Simulation summary

* ZrGeTeSe3 (No. 36): r2SCAN+rVV10 electron mass within layers 0.45 m_e, electron density of states mass 0.98 m_e, effective density of conduction states at 300 K 2.4e+19 per cm³, distance to the next conduction band 0.00 eV, hole mass 0.50 m_e, hole mass within layers 0.38 m_e
* Fe2Pd8Sb (C2/m): DFT (r2SCAN) formation energy -0.2 eV/atom
* barium sulfide (No. 194): r2SCAN+rVV10 shifted to the HSE06 gap onset of direct absorption at 1 per μm 3.16 eV, computed onset above band gap 0.32 eV, onset of direct absorption at 10 per μm 3.53 eV, direct absorption at 589 nm 0.00 per μm, efficiency of an ideal solar cell 0.5 μm thick by direct absorption 2.7 %
* Rb2PaNpO6 (No. 123): DFT (r2SCAN) field gradient Vzz (Rb) -0.01 ×10²¹ V/m², field gradient's asymmetry (Rb) 0.00, quadrupole coupling size (Rb) 0.031 MHz, highest NQR line (Rb) 0.015 MHz